First-principles data

AlB2-type uranium disilicide (spin polarization neglected) was studied in r2SCAN meta-GGA, where its E_form equals -0.26 eV/atom. As measured, USi2 (phase not stated) has a formation enthalpy of -31 kcal/mol (298 K).
Within r2SCAN meta-GGA, WC-type tungsten mononitride is found to have an E_form of -0.15 eV/atom. When WN (P-6m2) is measured, the formation enthalpy is -24.5 kJ/mol, or -0.127 eV/atom (δ, WC-type, 298 K).
orthorhombic RuRh (Pmma) was studied in r2SCAN meta-GGA, where its E_form equals 0.03 eV/atom.
Within r2SCAN meta-GGA, monoclinic NbSi₃₁ (Cm) is found to have an E_form of 0.11 eV/atom.
Within r2SCAN+rVV10, tetragonal SrScPt (P4/nmm) is found to have an E_form of -0.86 eV/atom.
Within r2SCAN meta-GGA, C14 Laves phase BaMg₂ is found to have an E_form of -0.10 eV/atom. Measurements on BaMg2 (P63/mmc) find a formation enthalpy of -6.4 kJ/mol, or -0.022 eV/atom (Laves phase).
Within r2SCAN meta-GGA, monoclinic Tm₂PdGe (P2₁/m) is found to have an E_form of -1.01 eV/atom.
Within r2SCAN+U, Mn2CrSbO6 (R3) is found to have an E_form of -2.03 eV/atom.
cubic BiNiSe (P2₁3) was studied in r2SCAN+rVV10, where its E_form equals -0.28 eV/atom.
Within r2SCAN meta-GGA, tetragonal pentaniobium trisilicide (I4/mcm) is found to have an E_form of -0.74 eV/atom. In the lab, it shows a formation enthalpy of -485.3 kJ/mol (298 K).
Within r2SCAN meta-GGA, ThGe (Pnma) is found to have an E_form of -0.80 eV/atom.
Within r2SCAN+rVV10, trigonal TiTeS (P3m1) is found to have an E_form of -1.19 eV/atom.
monoclinic Mg₂ZnSe₂S (Cc) was studied in r2SCAN+rVV10, where its E_form equals -1.28 eV/atom.
Within r2SCAN meta-GGA, BaPt2SnBi (P4/nmm) is found to have an E_form of -0.76 eV/atom.
orthorhombic ZrSnSe₃ (Pnma) was studied in HSE06+D3, where its E_form equals -1.12 eV/atom.
Within r2SCAN meta-GGA, cubic LuScRu₂ (Fm-3m) is found to have an E_form of -0.50 eV/atom.